Calculated properties

- HfMgSc4 (P4/mmm): DFT (r2SCAN) mean atoms-in-molecules (AIM) basin volume for Sc 20.1 Å^3, mean atoms-in-molecules (AIM) basin volume for Mg 28.3 Å^3, mean atoms-in-molecules (AIM) basin volume for Hf 35.3 Å^3
- C18H21O6P (P1): r2SCAN+rVV10 band gap pressure coefficient -64.4 meV/GPa, calculated dE_g/d ln V 0.74 eV, calculated direct-gap volume deformation potential a_V 0.81 eV, bulk modulus B 11.5 GPa
- Bi3Ca10Sb3 (P-62m): r2SCAN+rVV10 magnetisation μ_0M 0.044 T, spin polarization at E_F -20 %
- AmBa2CoCu2O7 (Pmmm): r2SCAN+U (remark: One compound that might be among its lowest competing phases, Cu5Co19O32 (structure by analogy, space group R3m, with 56 atoms in its primitive cell), went uncalculated, so the energy above the hull may be too low) energy above the convex hull 47 meV per atom